| Formula | Symmetry | System | Method | Remark | Result |
|---|---|---|---|---|---|
| ZnCdSeTe | #115 | 4 + 4 superlattice | PBE+D3(BJ) | doubtful: the cell isn't fully relaxed | volume 28.6 Å³ per atom |
| Fe2CoAu | #47 | - | PET-OMat-S (machine-learned potential) | - | formation energy 0.08 eV per atom |
| CoNiCu2Al4 | #123 | 1 + 1 superlattice | r2SCAN meta-GGA | doubtful: it includes the strain energy of another functional's geometry | formation energy -0.45 eV per atom |
| Cs2Na2TeS | #99 | 1 + 1 superlattice | rSCAN | - | mean electron effective mass 0.27 electron masses |
| Cd2STe | #115 | - | SCAN | doubtful: it includes the strain energy of another functional's geometry | formation energy -0.59 eV per atom |
| WSSe | #8 | - | GFN1-xTB (tight binding) | - | volume 17.8 Å³ per atom |
| NaLiAs2Se4 | #8 | 2 + 2 superlattice | MS2 | doubtful | hole mass (harmonic mean over directions) 0.637 m_e |
| MnSSe | #10 | - | r2SCAN meta-GGA | - | net magnetic moment 1.00 μB per atom |